Simulation summary

The recoil ejection of MgF from the surface of F-modified MgO(100) (O → 2 F, 2.8 per nm²), initially bare (kick along the outward normal to the group MgF as a whole with ligands that it shared with its neighbours, which has 3 Mg-F and 1 F-Mg bonds to the surface and whose Mg is outermost, 1.41 nm² cell at 0 K, one trajectory after a recoil of 15.66 eV) was studied in r2SCAN molecular dynamics, where its magnetization integrated over the atomic spheres of the MgF at 55.77 fs equals 0.00 μB, its magnetization integrated over the atomic spheres of the MgF at 68.11 fs equals 0.00 μB, its magnetization integrated over the atomic spheres of the MgF at 83.94 fs equals 0.00 μB and its magnetization integrated over the atomic spheres of the MgF at 100.04 fs equals 0.09 μB.